First-principles data

- α-cristobalite SiO2(101) with 4.9 single silanols per nm², C atom (in C12H29HfN3; bonded to 3 H and C; one of 6 alike) of the adsorbed product of the step O-Hf(NEt2)3* + H → O-Hf(NEt2)2(NEtCHMe)* + H2 (earlier: Hf(NEt2)4 binds at O-H and loses NEt2 as HNEt2), coverage 0.61 per nm²: r2SCAN ΔSCF on r2SCAN+rVV10 geometries (remark: its lab check passed, but had no case like this; the product may have lower forms) C 1s BE (vs. E_vac of the adsorbate-free surface, one-point calibration to experiment) 289.91 eV